Calculated properties

Compound & Symmetry & Case & Theory & Remark & Total (electronic + ionic) dielectric constant \\
\hline
strontium lead telluride (SrPb5Te6) & No. 12 & lattice fixed to that of SrSn5Te6 & PBEsol & doubtful & 66 \\